DFT-r2SCAN predicts that Cr₅B₄ in Immm has a bulk modulus K of 224 GPa.
r2SCAN+rVV10 gives Y₂C₂Te in Pnma a bulk modulus K of 81 GPa.